With ωB97M-V//ωB97X-D3(BJ), we obtain for gaseous Co(EtCp)⁻ (quartet, anion of: (ethylcyclopentadienyl)cobalt) (remark: the doublet is spin-contaminated, so the true gap may differ much) an electronic energy difference E(doublet) − E(quartet) of 0.16 eV.
Calculations on gaseous Ru(NMe2)2⁻ (quartet, anion of: bis(dimethylamido)ruthenium) with PBE0-D3(BJ)//ωB97X-D3(BJ) (remark: a ground state's spin is unsure) yield an electronic energy difference E(doublet) − E(quartet) of 0.07 eV.
Calculations on gaseous Nb(NtBu)F⁻ (quartet, anion of: (tert-butylimido)fluoroniobium) with PBE0-D3(BJ)//ωB97X-D3(BJ) (remark: the doublet is spin-contaminated, so the true gap may differ much; a ground state's spin is unsure) yield an electronic energy difference E(doublet) − E(quartet) of 0.27 eV.
Calculations on gaseous CoOCl⁺ (quartet, cation of: chlorooxocobalt) with r²SCAN-D4//ωB97X-D3(BJ) (remark: the doublet is spin-contaminated, so the true gap may differ much; a ground state's spin is unsure) yield an electronic energy difference E(doublet) − E(quartet) of 0.98 eV.
Calculations on gaseous Co(O2CH)⁻ (quartet, rearranged, anion of: (formato)cobalt) with B2GP-PLYP-D3(BJ)//ωB97X-D3(BJ) (remark: the doublet is spin-contaminated, so the true gap may differ much) yield an electronic energy difference E(doublet) − E(quartet) of 0.28 eV.
With PBE0-D3(BJ)//ωB97X-D3(BJ), we obtain for gaseous ReOF⁺ (quartet, cation of: fluorooxorhenium) (remark: the doublet is spin-contaminated, so the true gap may differ much) an electronic energy difference E(doublet) − E(quartet) of 0.51 eV.
With B2GP-PLYP-D3(BJ)//ωB97X-D3(BJ), we obtain for gaseous IrCp⁻ (quartet, anion of: (cyclopentadienyl)iridium) an electronic energy difference E(doublet) − E(quartet) of 0.61 eV.
Calculations on gaseous Mo(OH)4⁻ (quartet, anion of: tetrahydroxomolybdenum) with r²SCAN-D4//ωB97X-D3(BJ) (remark: a ground state's spin is unsure) yield an electronic energy difference E(doublet) − E(quartet) of 0.20 eV.
With B2GP-PLYP-D3(BJ)//ωB97X-D3(BJ), we obtain for gaseous RhHF2⁺ (quartet, cation of: difluorohydridorhodium) an electronic energy difference E(doublet) − E(quartet) of 0.41 eV.
Calculations on gaseous FeCpMe(CO)⁺ (quartet, cation of: carbonyl(cyclopentadienyl)(methyl)iron) with r²SCAN-D4//ωB97X-D3(BJ) (remark: a ground state's spin is unsure) yield an electronic energy difference E(doublet) − E(quartet) of 0.04 eV.
Calculations on gaseous MoCl3(OEt)⁻ (quartet, anion of: trichloro(ethoxo)molybdenum) with PBE0-D3(BJ)//ωB97X-D3(BJ) (remark: the doublet is spin-contaminated, so the true gap may differ much) yield an electronic energy difference E(doublet) − E(quartet) of 0.53 eV.
With ωB97M-V//ωB97X-D3(BJ), we obtain for gaseous Ti(C5Me5) (name: (pentamethylcyclopentadienyl)titanium) (remark: the doublet is spin-contaminated, so the true gap may differ much; a ground state's spin is unsure) an electronic energy difference E(doublet) − E(quartet) of 0.03 eV.
With PBE0-D3(BJ)//ωB97X-D3(BJ), we obtain for gaseous WCl2(OH) (name: dichloro(hydroxo)tungsten) (remark: the doublet is spin-contaminated, so the true gap may differ much) an electronic energy difference E(doublet) − E(quartet) of 0.47 eV.
With r²SCAN-D4//ωB97X-D3(BJ), we obtain for gaseous Co(MeCp)H (name: hydrido(methylcyclopentadienyl)cobalt) (remark: the doublet is spin-contaminated, so the true gap may differ much) an electronic energy difference E(doublet) − E(quartet) of 0.35 eV.
With r²SCAN-D4//ωB97X-D3(BJ), we obtain for gaseous MoO(OMe) (name: methoxooxomolybdenum) (remark: the doublet is spin-contaminated, so the true gap may differ much) an electronic energy difference E(doublet) − E(quartet) of 0.52 eV.
With PBE0-D3(BJ)//ωB97X-D3(BJ), we obtain for gaseous MnI(CO)2⁻ (quartet, anion of: dicarbonyliodomanganese) (remark: the doublet is spin-contaminated, so the true gap may differ much) an electronic energy difference E(doublet) − E(quartet) of 0.42 eV.